r2SCAN with spin–orbit coupling predicts that thallium manganese scandium fluoride (TlMnScF6) (space group P312, no. 149) has an orbital moment μL of Mn for spins parallel to the c axis of 0.002 μ_B and a Mn orbital magnetic moment (spin quantization axis along [1 −1 0]) of 0.002 μ_B.

r2SCAN+rVV10 gives P-43m Cu3VSe4(110) on Pbam Ca2SnO4(010) an ideal work of separation (W_sep) of 0.91 J/m^2 and an interface dipole (ID) of 2.77 eV.

r2SCAN+rVV10 gives the hexagonal BaAg5(0001)/cubic BAs(111)B interface an interface dipole (ID) of -1.67 eV.

r2SCAN with spin–orbit coupling predicts that barium actinium manganese sulfide (BaAcMnS4) (space group Cmcm, no. 63) has an orbital magnetic moment of manganese with spins along the b axis of 0.007 μ_B and an orbital moment μL of Mn for spins parallel to the c axis of 0.005 μ_B.

r2SCAN predicts that CaNiIrGa2 (space group I-4m2) has a nickel electric field gradient (Vzz) of -0.30 ×10²¹ V/m².

r2SCAN with HSE06 band edges gives the La(Ba) defect in 2H-BaNiO3 (space group P63/mmc, no. 194) (in the growth that favours it most) (remark: further charges may be stable) a formation energy with the Fermi level at midgap of 0.28 eV.

r2SCAN gives the 193Ir Mössbauer spectrum of Zr3NiRhIrAl3 (space group P-6) an Ir Mössbauer ΔEQ of 6.97 mm/s, an iridium electric field gradient (Vzz) of 45.2 ×10²¹ V/m² and an Ir quadrupolar asymmetry parameter ηQ of 0.00.

r2SCAN gives the Mössbauer hyperfine parameters of 197Au in intermetallic CaAuGa (space group Pnma, no. 62) an Au Mössbauer ΔEQ of 2.11 mm/s, a gold electric field gradient (Vzz) of 19.3 ×10²¹ V/m² and an Au quadrupolar asymmetry parameter ηQ of 0.43.